When the C interstitial in baddeleyite-type HfO₂ (charge +4, atom: Hf with 7 O at 2.06 to 2.27 Å and 1 C at 2.66 Å, 2.7 Å from the defect) is calculated with r2SCAN, the net Bader charge on Hf in the ground state is 2.64 e and the defect-induced change in the Bader charge on hafnium is -0.01 e.